Calculated properties

Compound; Symmetry; System; Method; Plasma frequency of the Drude term [eV]
ScTa2AlC2; P63/mmc; wavelength: 633, thickness: 10; PBEsol, from the optical spectrum; 4.22
Pd7Mo5Mg8; P4/mmm, tetragonal; wavelength: 633, thickness: 10; PBEsol, from the optical spectrum; 4.68
LiIn3Bi; I4mm; -; r2SCAN+rVV10, from the optical spectrum; 6.71
Al6Au2Pd; Immm, orthorhombic; -; r2SCAN, from the optical spectrum; 7.73